{"formula": "alpha-aluminum(III) oxide", "case": "Ge-for-Al substitution, charge 0, spin 1/2, about C3 symmetry, nucleus: Al with 6 O at 1.84 to 1.98 Å, 2.85 Å from the atom with the most spin, mean of 3 alike", "xc": "r²SCAN on HSE06 geometries", "remark": "this charge is never the stable one; the isotropic part lacks core polarization", "a_iso(²⁷Al) [MHz]": -4.25, "axial hyperfine coupling constant b of ²⁷Al with A∥ = a + 2b [MHz]": 0.45}